crystal & case & functional & remark & result \\
\hline
mono-H-terminated Si(111), one H per top-layer Si & etch step (*Si)GeH2F + HF(g) → *SiH + GeH2F2(g) (HF breaking the last Ge-Si back bond), 1.15 nm² surface cell & transition-state theory on ωB97M-V//r2SCAN+rVV10 & r2SCAN+rVV10 missed its lab check on barriers & log10 of the rate per empty site in s⁻¹ for gas-phase reactant at 1 Torr crossing the barrier at 25 °C -23.4; log10 of the rate per empty site in s⁻¹ for gas-phase reactant at 1 Torr crossing the barrier at 250 °C -12.2; log10 of the rate per empty site in s⁻¹ for gas-phase reactant at 1 Torr crossing the barrier at 600 °C -6.2; log10 k$_{ads}$→TS (s⁻¹) at 25 °C, adsorbed state as reactant -19.8; log10 k$_{ads}$→TS (s⁻¹) at 250 °C, adsorbed state as reactant -6.1; log10 k$_{ads}$→TS (s⁻¹) at 600 °C, adsorbed state as reactant 1.1 \\
low-cristobalite SiO$_2$(101) with 4.9 single silanol groups per square nanometre & reaction O-Zr(NEtMe)3* + NH3 → O-Zr(NH2)(NEtMe)2* + HNEtMe (co-reactant's ligand exchange; following O-H* + Zr(NEtMe)4 → O-Zr(NEtMe)3* + HNEtMe; the grafted Zr is bonded to one O and one OH of the surface), 1.63 nm² surface cell & transition-state theory on rev-vdW-DF2//r2SCAN+rVV10 & r2SCAN+rVV10 missed its lab check on barriers; a lower path may exist; the products lie above the transition state & base-10 logarithm of the per-site rate (s⁻¹, per free site) of barrier crossing from the gas at 1 Torr and 100 °C 3.7; base-10 logarithm of the per-site rate (s⁻¹, per free site) of barrier crossing from the gas at 1 Torr and 200 °C 3.3; base-10 logarithm of the per-site rate (s⁻¹, per free site) of barrier crossing from the gas at 1 Torr and 300 °C 3.0; base-10 logarithm of the per-site rate (s⁻¹, per free site) of barrier crossing from the gas at 1 Torr and 400 °C 2.9; log10 k$_{ads}$→TS (k in s⁻¹) at 100 °C 4.6; log10 k$_{ads}$→TS (k in s⁻¹) at 200 °C 6.2 \\
otherwise H-saturated Si(001)(2×1) & reaction NH3(g) → NH2* + H* (dissociative adsorption) at the two atoms of one dimer (bare Ge and bare Ge), 2.36 nm² surface cell & transition-state theory on ωB97M-V//r2SCAN+rVV10 & r2SCAN+rVV10 missed its lab check on barriers & base-10 logarithm of the per-site rate (s⁻¹, per free site) of barrier crossing from the gas at 1 Torr and 400 °C 1.3; base-10 logarithm of the per-site rate (s⁻¹, per free site) of barrier crossing from the gas at 1 Torr and 600 °C 1.5; base-10 logarithm of the per-site rate (s⁻¹, per free site) of barrier crossing from the gas at 1 Torr and 800 °C 1.8; base-10 logarithm of the per-site rate (s⁻¹, per free site) of barrier crossing from the gas at 1 Torr and 1000 °C 2.0; log10 k$_{ads}$→TS (k in s⁻¹) at 400 °C 2.7; log10 k$_{ads}$→TS (k in s⁻¹) at 600 °C 4.9 \\
surface-fluorinated monoclinic ZrO$_2$(-111) (F coverage: 18.0 atoms/nm²) & ligand transfer F* + HI → I* + HF, which hands I to a top Zr atom (originally bonded to 5 F and 3 O), 1.33 nm² surface cell & transition-state theory on HSE06-D3(BJ)//r2SCAN+rVV10 & r2SCAN+rVV10 missed its lab check on barriers; a lower path may exist; the starting site has a lower form; the surface is metastable, as it has a lower form & log10 of the rate per empty site in s⁻¹ for gas-phase reactant at 1 Torr crossing the barrier at 150 °C -4.1; log10 of the rate per empty site in s⁻¹ for gas-phase reactant at 1 Torr crossing the barrier at 250 °C -2.8; log10 of the rate per empty site in s⁻¹ for gas-phase reactant at 1 Torr crossing the barrier at 350 °C -1.9; log10 k$_{ads}$→TS (s⁻¹) at 150 °C, adsorbed state as reactant 0.6; log10 k$_{ads}$→TS (s⁻¹) at 250 °C, adsorbed state as reactant 2.8; log10 k$_{ads}$→TS (s⁻¹) at 350 °C, adsorbed state as reactant 4.3 \\
bare copper (111) facet & etch step CCl4(g) → CCl3 (on 3 Cu) + Cl (on 3 Cu), where the CCl3 is held only through its Cl, with no bond from its C to the surface (CCl4 breaking its C-Cl bond), 0.88 nm² surface cell & transition-state theory on RPBE//r2SCAN+rVV10 & not checked against measurements & log10 of the rate per empty site in s⁻¹ for gas-phase reactant at 1 Torr crossing the barrier at 250 °C -5.4; log10 of the rate per empty site in s⁻¹ for gas-phase reactant at 1 Torr crossing the barrier at 600 °C -2.0 \\
otherwise hydrogen-terminated 4H-SiC(0001) surface with steps one bilayer high & reaction N2(g) → N2* (addition to dangling bonds; one N atom bonds to each site) at two neighbouring atoms of a step's edge (bare C and bare C), 2.62 nm² surface cell & transition-state theory on RPBE//r2SCAN+rVV10 & r2SCAN+rVV10 missed its lab check on barriers; a spin crossing wasn't calculated; its electronic state is in doubt & base-10 logarithm of the per-site rate (s⁻¹, per free site) of barrier crossing from the gas at 1 Torr and 1100 °C -1.6; base-10 logarithm of the per-site rate (s⁻¹, per free site) of barrier crossing from the gas at 1 Torr and 1350 °C -0.8; base-10 logarithm of the per-site rate (s⁻¹, per free site) of barrier crossing from the gas at 1 Torr and 1600 °C -0.1 \\
bare (0001) face of alpha-phase Al$_2$O$_3$ & etch step *AlF + HF(g) → *AlF-F + H (on 1 O) (HF splitting its H-F bond; once the site has reacted with 1 HF), 1.37 nm² surface cell & transition-state theory on RPBE//r2SCAN+rVV10 & not checked against measurements; a barrierless path may exist & log10 of the rate per empty site in s⁻¹ for gas-phase reactant at 1 Torr crossing the barrier at 250 °C -1.1; log10 of the rate per empty site in s⁻¹ for gas-phase reactant at 1 Torr crossing the barrier at 600 °C 0.0; log10 k$_{ads}$→TS (s⁻¹) at 25 °C, adsorbed state as reactant 1.1; log10 k$_{ads}$→TS (s⁻¹) at 250 °C, adsorbed state as reactant 5.6; log10 k$_{ads}$→TS (s⁻¹) at 600 °C, adsorbed state as reactant 8.0 \\
β-Si$_3$N$_4$(0001) with 6.0 × 10¹⁴ NH$_2$/cm² and 6.0 × 10¹⁴ NH/cm² & etch step (*N)2(*NH)Si(OCH3) + H2O(g) → (*N)2Si(OCH3)(OH)···*NH2 (H2O adding across the Si-N back bond (to *NH)), 1.50 nm² surface cell & transition-state theory on HSE06-D3(BJ)//r2SCAN+rVV10 with a ωB97M-V cluster correction & r2SCAN+rVV10 missed its lab check on barriers & log10 reaction rate (s⁻¹ per free site, from gas, 1 Torr, 25 °C) -24.7; log10 reaction rate (s⁻¹ per free site, from gas, 1 Torr, 250 °C) -13.5; log10 reaction rate (s⁻¹ per free site, from gas, 1 Torr, 600 °C) -7.4; log10 of the elementary-step rate constant in s⁻¹ from the adsorbed state at T = 25 °C -21.5; log10 of the elementary-step rate constant in s⁻¹ from the adsorbed state at T = 250 °C -7.4; log10 of the elementary-step rate constant in s⁻¹ from the adsorbed state at T = 600 °C 0.1 \\
H-terminated Ge(111) & reaction BCl3(g) + H* → BCl2* + HCl(g) (exchange with a surface group; the two bonds swap partners) at a surface Ge atom, 1.25 nm² surface cell & transition-state theory on HSE06-D3(BJ)//r2SCAN+rVV10 & not checked against measurements & base-10 logarithm of the per-site rate (s⁻¹, per free site) of barrier crossing from the gas at 1 Torr and 300 °C -7.2; base-10 logarithm of the per-site rate (s⁻¹, per free site) of barrier crossing from the gas at 1 Torr and 400 °C -5.8; base-10 logarithm of the per-site rate (s⁻¹, per free site) of barrier crossing from the gas at 1 Torr and 500 °C -4.7; log10 k$_{ads}$→TS (k in s⁻¹) at 300 °C 0.9; log10 k$_{ads}$→TS (k in s⁻¹) at 400 °C 2.7; log10 k$_{ads}$→TS (k in s⁻¹) at 500 °C 4.0 \\
TiN(111), with a full layer of NH in the places of the next N & reaction N-H* + TiCl4 → N-TiCl3* + HCl (first ligand exchange), 0.93 nm² surface cell & transition-state theory on RPBE//r2SCAN+rVV10 & r2SCAN+rVV10 missed its lab check on barriers; a higher saddle may lie on the way; a lower path may exist & base-10 logarithm of the per-site rate (s⁻¹, per free site) of barrier crossing from the gas at 1 Torr and 200 °C -14.6; base-10 logarithm of the per-site rate (s⁻¹, per free site) of barrier crossing from the gas at 1 Torr and 300 °C -11.9; base-10 logarithm of the per-site rate (s⁻¹, per free site) of barrier crossing from the gas at 1 Torr and 400 °C -9.9; log10 k$_{ads}$→TS (k in s⁻¹) at 100 °C -11.2; log10 k$_{ads}$→TS (k in s⁻¹) at 200 °C -6.5; log10 k$_{ads}$→TS (k in s⁻¹) at 300 °C -3.5 \\
(100) surface of HfF$_4$ & ligand transfer F* + SOCl2 → Cl* + SOFCl, which hands Cl to a top Hf atom (originally bonded to 6 F), 1.52 nm² surface cell & transition-state theory on ωB97M-V//r2SCAN+rVV10 & r2SCAN+rVV10 missed its lab check on barriers; a higher saddle may lie on the way; a lower path may exist; the products lie above the transition state & log10 of the rate per empty site in s⁻¹ for gas-phase reactant at 1 Torr crossing the barrier at 250 °C 0.0; log10 of the rate per empty site in s⁻¹ for gas-phase reactant at 1 Torr crossing the barrier at 350 °C 0.1; log10 k$_{ads}$→TS (s⁻¹) at 150 °C, adsorbed state as reactant -2.2; log10 k$_{ads}$→TS (s⁻¹) at 250 °C, adsorbed state as reactant 0.8; log10 k$_{ads}$→TS (s⁻¹) at 350 °C, adsorbed state as reactant 2.8 \\
(001)-oriented tetragonal SrTiO$_3$ with a clean TiO$_2$-terminated surface & etch step CH3F(g) → CH3 (on 1 O) + F (on 1 Ti) (CH3F breaking its C-F bond), 1.21 nm² surface cell & transition-state theory on HSE06-D3(BJ)//r2SCAN+rVV10 & not checked against measurements & log10 of the rate per empty site in s⁻¹ for gas-phase reactant at 1 Torr crossing the barrier at 25 °C -20.5; log10 of the rate per empty site in s⁻¹ for gas-phase reactant at 1 Torr crossing the barrier at 250 °C -10.9; log10 of the rate per empty site in s⁻¹ for gas-phase reactant at 1 Torr crossing the barrier at 600 °C -5.5; log10 k$_{ads}$→TS (s⁻¹) at 25 °C, adsorbed state as reactant -19.7; log10 k$_{ads}$→TS (s⁻¹) at 250 °C, adsorbed state as reactant -6.0; log10 k$_{ads}$→TS (s⁻¹) at 600 °C, adsorbed state as reactant 1.3 \\